Compound & Symmetry & Functional & E$_{form}$ [eV per atom] \\
\hline
CsZr2As2 & I4/mmm & PBEsol & -0.71 \\